Simulation summary

Task: estimate the LAK on r²SCAN geometries result for an O atom (neighbours Zn at 2.00 Å (which has 4 O), Zn at 2.01 Å (5 O), Zn at 2.07 Å (4 O), In at 2.18 Å (5 O); 2.35 Å from the defect) at interstitial H (charge 0; as H on metal; nearest metals Zn at 1.7 Å, Zn at 1.7 Å, Ga at 2.8 Å, In at 3.1 Å and In at 3.2 Å) in melt-quenched amorphous InGaZnO4 (quench rate 3 K/ps) (remark: a learned potential made the glass; the structure isn't a minimum in HSE06; this form is never the stable one in HSE06).
Answer: s-orbital spin population in the atom's PAW sphere 0.006 electrons and p-orbital spin population in the atom's PAW sphere 0.161 electrons

Task: estimate the r²SCAN ΔSCF on r²SCAN+rVV10 geometries result for a C atom (in C8H8O2Ru; bonded to O and Ru; one of 2 alike) of the adsorbed product of the step Ru(chd)(CO)3 → Ru(chd)(CO)2* + CO (chd = 1,3-cyclohexadiene) on α-cristobalite SiO2 (101) with silanol number α_OH = 4.9 nm⁻² (single silanols) (adsorbed at an areal density of 0.61/nm²) (remark: not checked against measurements; the product may have lower forms).
Answer: core-level C 1s binding-energy shift (relative to C bonded to O and Ru in gaseous Ru(chd)(CO)3) -1.00 eV, initial-state part of the C 1s shift (relative to C bonded to O and Ru in gaseous Ru(chd)(CO)3) -0.23 eV and final-state (screening) part of the C 1s shift (relative to C bonded to O and Ru in gaseous Ru(chd)(CO)3) -0.77 eV

Task: estimate the r²SCAN+rVV10 result for the reaction Hf-O + H2O → Hf-OH + H-O of one molecule with one Hf-O bond in a-HfO2 (at one 2.21 Å bond picked as typical, with the attacked Hf bonded to 6 O, and the leaving O to 4 Hf at angles of 92°, 97° and 121° to the bond, at the transition state) (remark: a learned potential made the glass; other bonds change too).
Answer: Bader charge on the attacked Hf atom 2.61 e, Bader charge of the leaving oxygen -1.36 e, partial charge (Bader) on the molecule's O -1.30 e and AIM charge on the hydrogen atom being transferred 0.62 e